Relaxed structures from a DFT study of Ga on As's site near the interface of Al2O3 on In0.5Ga0.5As(110)

They can include metastable forms and reference structures, such as a clean host or a free molecule. Learned potentials proposed many of the starting structures, and made any amorphous part.

A periodic cell (Al60As53Ga31H4In24O90, charge +1, net moment 1 μB), relaxed in HSE06:
262
Lattice="11.849 0 0 0 12.4576 0 0.4713 -0.3127 30.4117" pbc="T T T"
As 1.649 4.152 0.137
As 1.621 8.246 0.191
As 7.348 8.265 0.18
As 1.635 0.007 0.299
As 7.809 4.141 0.424
Ga 3.095 6.213 0.486
Ga 9.065 1.907 0.644
Ga 8.89 6.459 0.657
Ga 8.94 10.022 0.718
Ga 2.723 10.318 0.822
As 7.742 12.281 0.807
Ga 2.763 2.125 0.865
H 8.564 12.289 2.083
In 0.224 4.152 2.345
In 0.275 8.233 2.441
In 6.119 4.187 2.494
In 6.057 8.23 2.467
In 0.168 12.383 2.478
As 4.467 2.139 2.616
As 10.493 2.053 2.62
As 4.441 6.184 2.581
As 10.439 6.216 2.554
As 4.411 10.279 2.602
As 10.459 10.26 2.624
In 5.845 12.419 2.669
As 1.73 -0.032 4.605
As 7.609 -0.029 4.634
Ga 9.006 2.047 4.638
As 1.692 4.144 4.566
As 7.665 4.134 4.615
Ga 9.039 6.213 4.629
As 1.741 8.241 4.623
As 7.636 8.268 4.581
Ga 8.999 10.34 4.631
Ga 3.066 2.082 4.678
Ga 3.129 6.179 4.659
Ga 3.071 10.332 4.681
In 0.128 -0.011 6.67
In 6.043 -0.013 6.722
As 4.456 2.068 6.736
As 10.372 2.054 6.717
In 0.118 4.132 6.657
In 6.074 4.13 6.706
As 4.47 6.192 6.733
As 10.377 6.205 6.718
In 0.119 8.275 6.675
In 6.064 8.264 6.68
As 4.476 10.347 6.711
As 10.387 10.364 6.674
As 1.728 -0.013 8.748
Ga 3.079 10.35 8.746
Ga 9.012 10.366 8.72
As 7.654 -0.013 8.776
Ga 3.066 2.086 8.79
Ga 9.013 2.068 8.802
As 7.643 4.142 8.815
As 1.697 4.151 8.764
Ga 3.077 6.222 8.774
Ga 9.028 6.205 8.803
As 1.696 8.287 8.775
As 7.662 8.279 8.771
In 5.987 0.012 10.78
In 11.99 0.001 10.822
In 6.067 8.279 10.843
As 4.464 10.341 10.79
As 10.396 10.369 10.77
As 4.448 2.108 10.868
As 10.389 2.071 10.885
In 11.996 4.132 10.877
In 6.045 4.176 10.897
As 4.423 6.245 10.859
As 10.39 6.204 10.898
In 11.991 8.281 10.889
Ga 8.891 10.441 12.682
As 1.842 -0.03 12.833
As 7.576 0.08 12.849
Ga 3.107 10.292 12.842
As 1.778 4.135 12.948
Ga 3.048 6.261 12.918
Ga 3.17 2.061 12.996
Ga 9.011 2.1 12.956
As 7.62 4.164 13.013
Ga 9.029 6.215 12.979
As 7.654 8.289 12.966
As 1.575 8.336 13.079
In 11.968 0.011 14.731
As 4.553 10.325 14.842
Ga 9.931 10.845 14.937
As 10.526 2.151 14.97
In 0.242 4.222 15.04
As 4.404 6.143 14.985
In 6.027 8.183 15.042
In 6.206 -0.106 15.079
In 6.045 4.042 15.126
As 10.421 6.247 15.065
As 4.494 1.966 15.164
In 11.64 8.616 15.18
Ga 2.632 6.494 16.675
Ga 3.046 10.383 16.74
As 8.352 12.004 16.659
As 1.594 -0.055 16.905
Ga 2.813 2.054 17.03
As 7.958 3.568 17.024
Ga 9.03 9.644 16.953
Ga 9.04 5.779 17.066
As 1.426 8.553 17.176
Ga 9.84 1.691 17.33
As 1.532 4.301 17.323
As 7.483 7.741 17.256
H 4.051 10.538 17.961
H 7.205 3.739 18.334
O 3.571 6.651 18.338
O 10.367 9.849 18.347
O 10.966 2.793 18.487
O 3.393 1.447 18.9
O 9.969 5.469 18.891
O 10.447 0.474 18.985
O 4.973 4.051 19.138
Al 11.393 4.43 19.162
Al 10.956 11.3 19.178
Al 2.107 0.123 19.282
Al 3.782 5.274 19.39
Al 3.862 7.837 19.6
O 5.163 9.018 19.569
Al 7.034 8.396 19.651
O 8.038 9.837 19.682
O 0.768 11.163 19.71
Al 9.741 9.058 19.81
O 8.766 7.625 19.928
Al 11.197 1.792 19.994
Al 4.014 2.673 20
O 6.273 11.598 19.987
O 2.771 4.073 20.237
O 3.184 11.252 20.217
O 1.116 1.317 20.296
Al 8.992 5.984 20.281
Al 4.863 10.623 20.288
O 5.934 2.276 20.401
Al 6.227 3.996 20.4
O 0.69 5.661 20.425
O 2.289 8.336 20.37
O 7.337 5.357 20.544
O 4.52 6.478 20.521
Al 1.865 10.083 20.515
O 11.287 8.505 20.71
Al 6.308 0.662 20.785
O 10.932 3.563 20.771
O 10.063 10.717 20.761
Al 8.083 11.163 20.768
Al 0.79 7.361 20.924
O 8.046 0.495 21.092
O 6.675 7.92 21.405
Al 1.665 4.583 21.516
Al 5.922 6.29 21.617
O 10.664 1.133 21.675
O 3.548 2.13 21.682
Al 1.864 1.755 21.82
O 5.43 4.475 21.919
O 9.825 5.894 21.892
Al 11.188 9.932 21.992
O 5.223 0.384 22.074
O 1.191 9.956 22.148
O 4.982 10.187 22.064
Al 9.011 1.372 22.231
Al 10.205 4.165 22.273
O 7.742 10.461 22.39
O 1.138 3.171 22.534
Al 6.431 9.239 22.548
O 8.741 3.1 22.615
O 2.619 5.416 22.728
O 0.568 7.04 22.72
O 1.412 0.475 22.981
Al 4.81 1.945 23.014
Al 10.63 7.125 23.015
Al 11.465 0.395 23.068
O 5.186 6.563 23.184
O 10.424 8.855 23.188
Al 4.742 11.576 23.235
O 11.031 11.217 23.3
Al 4.316 5.001 23.351
O 8.933 0.405 23.707
O 11.136 4.359 23.741
Al 1.961 9.643 23.717
O 2.88 8.155 23.825
O 6.436 1.928 23.886
Al 1.96 6.592 23.932
Al 7.946 11.361 23.958
Al 7.58 3.26 24.117
O 4.266 3.39 24.057
O 3.214 10.857 24.137
O 4.077 0.7 24.157
O 6.109 8.717 24.175
O 6.245 11.654 24.176
Al 0.462 2.97 24.321
O 11.167 1.54 24.363
Al 4.512 7.624 24.407
Al 2.339 0.549 24.507
O 6.917 4.718 24.648
O 10.125 6.686 24.631
Al 10.712 10.014 24.603
O 3.582 6.003 24.916
O 0.692 9.667 24.909
O 2.059 2.22 24.972
O 8.861 10.248 24.95
Al 9.488 1.251 25.229
Al 5.976 0.614 25.286
O 8.807 2.887 25.35
Al 11.235 5.314 25.28
O 0.901 6.378 25.401
Al 3.687 2.777 25.598
O 7.712 0.43 25.947
O 12.09 3.818 25.876
Al 6.543 8.482 25.892
O 2.051 -0.224 26.049
Al 3.327 11.012 25.977
O 7.518 6.987 26.056
O 4.813 8.147 26.122
Al 9.266 7.007 26.158
O 5.006 1.78 26.336
Al 6.844 5.285 26.276
O 4.938 11.466 26.294
O 10.768 10.294 26.37
Al 3.772 5.596 26.651
O 2.984 3.973 26.753
O 10.186 5.623 26.764
O 2.52 9.693 26.817
Al 0.652 9.932 26.768
Al 8.978 10.075 26.779
O 10.078 1.391 26.873
O 7.13 9.796 26.906
O 5.366 5.413 27.063
Al 1.175 6.804 27.149
Al 8.978 3.03 27.151
Al 1.316 3.653 27.28
O 9.442 8.348 27.278
O 2.892 6.949 27.437
O 7.723 4.285 27.474
Al 3.733 8.549 27.512
O 12.145 8.263 27.58
Al 7.923 0.321 27.715
Al 5.761 10.718 27.678
Al 1.758 0.294 27.842
O 0.941 1.952 27.827
O 0.731 5.261 27.955
O 0.493 11.436 27.957
O 9.07 11.444 27.966
Al 4.962 1.188 28.083
O 3.4 0.518 28.238
Al 11.08 1.831 28.234
O 6.286 -0.143 28.288
O 8.034 1.969 28.263
O 10.399 3.483 28.308
Al 10.845 5.188 28.352
O 4.738 9.572 28.459
Al 10.658 8.236 28.614
Al 6.946 3.299 28.847
Al 10.716 11.461 28.776
O 5.428 2.548 29.021
O 10.5 6.59 29.344
O 10.688 0.687 29.492
O 10.573 9.795 29.479
H 4.645 5.91 29.748

A periodic cell (Al60As53Ga31H4In24O90), relaxed in HSE06:
262
Lattice="11.849 0 0 0 12.4576 0 0.4713 -0.3127 30.4117" pbc="T T T"
As 1.582 4.101 0.167
As 1.569 8.205 0.217
As 7.345 8.243 0.164
As 1.564 12.396 0.346
As 7.816 4.113 0.409
Ga 3.035 6.16 0.501
Ga 9.074 1.882 0.625
Ga 8.889 6.44 0.647
Ga 8.927 10.024 0.694
As 7.726 12.268 0.805
Ga 2.672 2.058 0.898
Ga 2.668 10.269 0.876
H 8.521 12.275 2.097
In 0.167 4.105 2.377
In 6.026 8.181 2.448
In 6.079 4.133 2.467
In 0.225 8.192 2.468
In 0.111 12.327 2.526
As 10.441 2.003 2.645
As 4.411 2.092 2.616
As 4.4 6.135 2.581
As 10.39 6.175 2.575
As 4.371 10.223 2.633
As 10.399 10.211 2.642
In 5.795 12.373 2.659
As 1.633 4.088 4.588
As 7.59 4.073 4.616
Ga 8.964 6.156 4.639
As 1.685 8.184 4.647
As 7.558 8.207 4.591
Ga 8.925 10.277 4.642
As 1.674 12.365 4.641
As 7.532 12.366 4.643
Ga 3.009 2.024 4.692
Ga 8.932 1.984 4.653
Ga 3.077 6.12 4.667
Ga 3.019 10.272 4.721
As 10.287 1.978 6.735
In 5.995 4.059 6.719
In 11.875 4.062 6.665
As 10.292 6.138 6.726
In 5.985 8.194 6.702
In 11.889 8.209 6.69
As 10.299 10.293 6.69
In 5.965 12.375 6.741
In 11.895 12.37 6.695
As 4.372 1.998 6.757
As 4.388 6.121 6.753
As 4.395 10.277 6.765
Ga 2.946 2.014 8.801
Ga 8.924 1.979 8.834
As 1.574 4.07 8.782
As 7.559 4.059 8.829
Ga 2.967 6.133 8.788
Ga 8.939 6.128 8.819
As 1.593 8.204 8.802
As 7.572 8.201 8.789
Ga 2.979 10.267 8.806
Ga 8.93 10.289 8.755
As 1.623 12.361 8.783
As 7.554 12.364 8.801
In 5.854 -0.055 10.795
As 10.249 10.279 10.824
As 4.321 2.035 10.86
As 10.279 1.96 10.931
In 11.877 4.036 10.911
In 5.943 4.075 10.907
As 4.318 6.145 10.856
As 10.274 6.111 10.92
In 5.954 8.177 10.857
In 11.863 8.211 10.909
As 4.366 10.248 10.851
In 11.878 12.338 10.863
As 1.782 -0.118 12.845
Ga 8.773 10.332 12.811
As 7.388 -0.049 12.863
Ga 2.955 6.18 12.923
Ga 3.025 10.194 12.931
Ga 8.88 1.935 13.01
Ga 3.062 1.987 13.001
As 7.488 4.009 13.04
As 1.676 4.062 12.973
Ga 8.851 6.088 12.974
As 7.502 8.17 12.959
As 1.472 8.247 13.088
In 11.911 12.289 14.736
Ga 9.869 10.766 14.88
As 10.509 2.026 14.959
As 4.33 6.05 14.989
As 10.26 6.144 15.014
As 4.395 10.167 15.035
In 11.965 4.16 15.053
In 5.987 8.083 15.109
In 11.442 8.509 15.1
As 4.358 1.836 15.197
In 5.934 3.926 15.184
In 6.095 12.217 15.154
As 8.308 11.945 16.645
Ga 2.565 6.348 16.677
Ga 2.715 9.902 16.812
As 7.916 3.545 17.029
Ga 9.08 9.64 16.952
As 1.549 12.16 16.991
Ga 2.728 2.014 17.084
Ga 8.968 5.782 17.089
As 1.048 8.168 17.17
Ga 9.789 1.643 17.306
As 1.435 4.201 17.337
As 7.492 7.788 17.33
H 3.507 9.546 18.235
O 3.578 6.703 18.266
O 10.454 9.968 18.322
H 7.215 3.625 18.373
O 10.819 2.817 18.503
Al 11.45 11.43 18.498
O 10.58 0.442 18.851
O 3.417 1.532 18.89
O 9.955 5.539 18.888
O 5.06 4.163 19.103
Al 11.332 4.436 19.15
Al 2.22 0.149 19.337
Al 3.899 5.418 19.4
Al 3.926 8.038 19.4
O 5.32 9.148 19.558
O 5.958 11.937 19.573
Al 7.136 8.616 19.713
O 0.84 11.19 19.731
O 8.058 10.104 19.829
Al 11.212 1.766 19.935
O 8.886 7.852 19.919
Al 9.89 9.295 19.855
Al 4.112 2.78 19.958
O 2.875 4.19 20.199
Al 4.948 10.751 20.235
O 3.24 11.306 20.234
O 1.157 1.366 20.26
Al 9.041 6.188 20.263
O 2.353 8.397 20.33
O 6.035 2.402 20.428
Al 6.32 4.127 20.368
O 0.737 5.732 20.412
O 4.624 6.687 20.418
O 7.399 5.522 20.516
Al 1.935 10.121 20.532
Al 6.351 0.717 20.638
O 10.989 3.606 20.765
O 11.391 8.582 20.751
Al 0.871 7.426 20.89
O 10.157 10.72 20.984
O 8.072 0.503 21.098
Al 8.476 11.21 21.072
Al 1.741 4.682 21.458
O 6.801 8.063 21.455
O 10.667 1.153 21.617
O 3.636 2.2 21.624
Al 5.974 6.46 21.564
Al 1.951 1.845 21.753
O 5.473 4.627 21.847
O 9.883 6.001 21.865
O 5.343 0.462 22.026
O 5.109 10.297 22.009
Al 11.314 9.974 22.068
Al 9.025 1.439 22.22
Al 10.25 4.262 22.225
O 1.295 10.023 22.179
O 1.242 3.261 22.47
O 8.796 3.173 22.6
Al 6.547 9.385 22.603
O 7.849 10.604 22.6
O 2.69 5.497 22.696
O 0.648 7.111 22.714
O 1.513 0.552 22.903
Al 4.917 2.007 22.948
Al 11.568 0.448 22.966
Al 10.712 7.205 23.005
O 5.238 6.661 23.148
Al 4.795 11.661 23.151
Al 4.392 5.086 23.294
O 10.535 8.924 23.276
O 11.167 11.306 23.387
O 11.215 4.44 23.681
Al 2.021 9.705 23.746
O 9.032 0.534 23.752
O 6.498 1.974 23.887
Al 2.028 6.659 23.911
O 2.942 8.226 23.853
O 4.356 3.465 23.997
O 4.146 0.776 24.106
Al 7.638 3.295 24.107
O 3.264 10.941 24.116
O 11.341 1.65 24.242
Al 0.596 3.092 24.223
O 6.153 8.788 24.198
Al 7.947 11.569 24.228
O 6.201 11.676 24.183
Al 4.58 7.695 24.395
Al 2.408 0.617 24.453
O 6.987 4.757 24.645
O 10.173 6.721 24.608
Al 10.77 10.105 24.662
O 2.141 2.299 24.907
O 3.654 6.061 24.893
O 0.765 9.737 24.956
O 8.935 10.348 25.031
Al 9.795 1.44 25.115
Al 11.29 5.369 25.241
Al 5.885 0.613 25.285
O 8.901 2.942 25.321
O 0.963 6.424 25.385
Al 3.753 2.864 25.536
O 12.151 3.866 25.812
O 7.609 0.295 25.896
Al 6.593 8.525 25.904
Al 3.355 11.06 25.949
O 2.124 -0.131 26.017
O 7.569 7.028 26.048
Al 9.32 7.04 26.137
O 4.866 8.179 26.133
O 4.987 1.818 26.334
Al 6.897 5.328 26.266
O 4.943 11.527 26.333
O 10.832 10.306 26.449
Al 3.833 5.655 26.624
O 3.032 4.035 26.708
O 10.249 5.657 26.739
O 10.178 1.419 26.804
O 2.579 9.749 26.828
Al 0.715 9.953 26.799
Al 9.025 10.094 26.823
O 7.163 9.828 26.94
Al 9.025 3.06 27.116
O 5.42 5.443 27.055
Al 1.228 6.826 27.137
Al 1.366 3.692 27.218
O 9.485 8.359 27.287
O 2.942 6.989 27.431
O 7.781 4.318 27.453
Al 3.783 8.588 27.508
Al 7.907 0.314 27.645
O 12.205 8.28 27.596
Al 5.78 10.753 27.7
Al 1.806 0.355 27.792
O 0.985 2.002 27.784
O 0.779 5.276 27.931
O 0.561 11.493 27.948
O 9.098 11.493 27.965
Al 4.97 1.224 28.09
Al 11.128 1.862 28.211
O 8.061 1.972 28.155
O 6.297 -0.109 28.315
O 3.41 0.566 28.312
O 10.432 3.505 28.274
Al 10.892 5.211 28.33
O 4.774 9.593 28.481
Al 10.709 8.25 28.617
Al 10.761 11.489 28.741
Al 6.996 3.31 28.802
O 5.471 2.593 28.989
O 10.533 6.596 29.338
O 10.714 0.719 29.462
O 10.594 9.823 29.463
H 4.568 5.858 29.751

A periodic cell (Al60As53Ga31H4In24O90), relaxed in HSE06:
262
Lattice="11.849 0 0 0 12.4576 0 0.4713 -0.3127 30.4117" pbc="T T T"
As 1.635 4.155 0.133
As 1.603 8.254 0.19
As 7.343 8.268 0.17
As 1.619 0.013 0.301
As 7.799 4.146 0.425
Ga 3.079 6.22 0.483
Ga 9.054 1.911 0.647
Ga 8.884 6.462 0.655
Ga 8.936 10.024 0.714
Ga 2.708 10.324 0.824
As 7.73 12.284 0.8
Ga 2.748 2.129 0.866
H 8.549 12.291 2.078
In 0.211 4.159 2.346
In 0.263 8.242 2.448
In 6.103 4.196 2.497
In 6.045 8.238 2.458
In 0.154 12.39 2.485
As 4.451 2.147 2.614
As 10.478 2.061 2.621
As 4.424 6.194 2.576
As 10.425 6.224 2.554
As 4.395 10.286 2.598
As 10.444 10.268 2.624
In 5.83 12.426 2.667
As 1.712 -0.023 4.611
As 7.588 -0.021 4.63
Ga 8.985 2.056 4.641
As 7.644 4.145 4.617
As 1.674 4.155 4.564
Ga 9.018 6.225 4.632
As 1.722 8.252 4.629
As 7.614 8.279 4.574
Ga 8.982 10.35 4.636
Ga 3.049 2.092 4.683
Ga 3.113 6.19 4.66
Ga 3.056 10.341 4.686
In 0.107 -0.004 6.684
In 6.026 -0.001 6.727
As 4.432 2.078 6.737
As 10.348 2.061 6.712
In 6.051 4.142 6.718
In 11.934 4.145 6.652
As 4.447 6.206 6.733
As 10.351 6.22 6.715
In 6.047 8.276 6.685
In 11.946 8.29 6.689
As 4.455 10.359 6.713
As 10.36 10.376 6.68
Ga 9 10.383 8.749
As 1.696 -0.001 8.765
As 7.626 0.001 8.778
Ga 3.026 2.106 8.791
Ga 8.992 2.076 8.808
As 1.656 4.165 8.752
As 7.625 4.155 8.818
Ga 3.04 6.229 8.774
Ga 9.007 6.223 8.814
As 1.668 8.302 8.788
As 7.641 8.294 8.767
Ga 3.053 10.366 8.754
In 5.936 0.05 10.777
As 4.386 6.245 10.845
In 6.026 8.273 10.833
As 4.446 10.355 10.78
As 10.336 10.383 10.81
In 11.96 -0.011 10.857
As 4.402 2.138 10.855
As 10.375 2.078 10.878
In 11.975 4.143 10.886
In 6.028 4.188 10.91
As 10.379 6.221 10.899
In 11.955 8.323 10.911
As 7.538 0.093 12.795
Ga 3.101 10.327 12.843
Ga 8.862 10.437 12.797
As 1.812 -0.013 12.871
Ga 3.024 6.285 12.915
As 7.598 8.276 12.917
Ga 3.142 2.071 12.998
Ga 8.995 2.082 12.953
As 1.761 4.155 12.954
As 7.631 4.172 13.01
Ga 9.011 6.247 12.985
As 1.571 8.366 13.088
In 11.959 -0.103 14.812
As 4.58 10.359 14.825
As 10.565 2.116 14.925
Ga 9.912 10.813 14.899
In 12.054 4.233 15.036
As 4.389 6.159 14.977
In 6.025 8.194 15.018
In 6.249 -0.072 15.057
In 6.032 4.063 15.102
As 10.445 6.309 15.059
As 4.498 1.98 15.154
In 11.694 8.707 15.237
Ga 2.638 6.502 16.685
As 8.372 12.018 16.671
Ga 3.131 10.427 16.76
As 1.641 -0.041 16.929
Ga 9.094 9.636 16.914
Ga 2.837 2.058 17.032
As 7.953 3.603 16.988
Ga 9.042 5.808 17.03
As 7.492 7.767 17.24
As 1.508 8.592 17.214
Ga 9.801 1.706 17.258
As 1.524 4.303 17.319
H 4.167 10.613 17.963
H 7.226 3.765 18.315
O 3.598 6.627 18.339
O 10.385 9.824 18.36
O 10.933 2.764 18.465
O 3.419 1.44 18.923
O 9.974 5.458 18.879
O 10.455 0.439 19.009
O 4.988 4.038 19.146
Al 11.382 4.396 19.122
Al 10.97 11.279 19.182
Al 2.125 0.119 19.287
Al 3.792 5.256 19.395
Al 3.866 7.819 19.599
Al 7.041 8.383 19.637
O 5.167 8.998 19.568
O 8.043 9.822 19.69
O 0.775 11.149 19.727
Al 9.743 9.042 19.813
O 8.77 7.609 19.928
Al 11.195 1.765 19.971
Al 4.032 2.665 20.014
O 6.285 11.589 19.988
O 2.785 4.059 20.246
O 3.193 11.239 20.223
O 1.122 1.313 20.293
Al 9.006 5.969 20.27
Al 4.871 10.611 20.261
O 5.953 2.27 20.418
Al 6.243 3.987 20.403
O 0.709 5.659 20.438
O 2.305 8.319 20.394
O 4.523 6.463 20.53
Al 1.877 10.067 20.514
O 7.349 5.347 20.551
O 11.289 8.484 20.726
Al 6.32 0.651 20.783
O 10.943 3.549 20.751
O 10.066 10.697 20.772
Al 8.1 11.153 20.765
Al 0.803 7.351 20.932
O 8.057 0.484 21.098
O 6.681 7.91 21.401
Al 1.672 4.577 21.513
Al 5.932 6.282 21.616
O 10.677 1.133 21.682
O 3.557 2.124 21.696
Al 1.87 1.751 21.814
O 5.443 4.464 21.925
O 9.838 5.882 21.885
Al 11.197 9.921 21.991
O 5.238 0.381 22.078
O 1.199 9.945 22.15
O 4.991 10.183 22.054
Al 9.023 1.363 22.229
Al 10.225 4.153 22.257
O 7.75 10.453 22.391
O 1.144 3.164 22.535
Al 6.436 9.233 22.536
O 8.755 3.092 22.612
O 2.626 5.403 22.735
O 0.577 7.036 22.733
O 1.424 0.471 22.98
Al 4.823 1.94 23.015
Al 10.637 7.119 23.006
Al 11.478 0.388 23.065
O 5.198 6.552 23.188
O 10.432 8.849 23.195
Al 4.755 11.568 23.226
Al 4.323 4.992 23.348
O 11.043 11.211 23.301
O 8.94 0.399 23.709
O 11.141 4.346 23.737
Al 1.97 9.635 23.714
O 2.889 8.148 23.829
O 6.448 1.925 23.892
Al 1.968 6.585 23.932
Al 7.953 11.353 23.952
Al 7.596 3.254 24.111
O 4.279 3.385 24.064
O 3.223 10.851 24.134
O 4.091 0.693 24.161
O 6.114 8.714 24.169
O 6.252 11.647 24.179
Al 0.47 2.962 24.317
O 11.18 1.528 24.367
Al 4.52 7.617 24.405
Al 2.351 0.544 24.504
O 6.939 4.714 24.646
O 10.131 6.676 24.624
Al 10.722 10.009 24.602
O 3.59 5.998 24.918
O 0.703 9.663 24.91
O 2.069 2.213 24.973
O 8.869 10.245 24.95
Al 9.5 1.244 25.227
Al 5.985 0.612 25.281
O 8.819 2.88 25.348
Al 11.24 5.305 25.273
O 0.908 6.369 25.402
Al 3.695 2.77 25.599
O 7.716 0.428 25.95
O 12.098 3.812 25.874
Al 6.552 8.479 25.885
O 2.061 -0.23 26.047
Al 3.334 11.004 25.973
O 7.525 6.983 26.052
O 4.823 8.14 26.121
Al 9.274 7 26.15
O 5.013 1.772 26.339
Al 6.854 5.279 26.272
O 4.944 11.455 26.297
O 10.776 10.289 26.369
Al 3.78 5.589 26.65
O 2.991 3.967 26.755
O 10.192 5.616 26.759
O 2.529 9.686 26.818
Al 0.66 9.925 26.766
Al 8.985 10.07 26.776
O 10.085 1.384 26.874
O 7.138 9.789 26.904
Al 8.985 3.022 27.149
O 5.376 5.404 27.059
Al 1.182 6.797 27.147
Al 1.322 3.647 27.279
O 9.45 8.342 27.272
O 2.9 6.943 27.437
O 7.731 4.279 27.471
Al 3.742 8.543 27.51
O 12.151 8.256 27.577
Al 7.928 0.315 27.715
Al 5.768 10.709 27.679
Al 1.765 0.288 27.842
O 0.947 1.945 27.825
O 0.735 5.256 27.952
O 0.501 11.428 27.954
O 9.076 11.438 27.963
Al 4.968 1.179 28.084
O 3.406 0.512 28.242
Al 11.086 1.825 28.236
O 6.293 -0.151 28.29
O 8.04 1.964 28.263
O 10.404 3.477 28.306
Al 10.849 5.183 28.348
O 4.747 9.561 28.461
Al 10.664 8.231 28.611
Al 6.951 3.295 28.844
Al 10.722 11.456 28.773
O 5.434 2.543 29.017
O 10.501 6.585 29.339
O 10.692 0.679 29.49
O 10.576 9.79 29.474
H 4.624 5.919 29.742
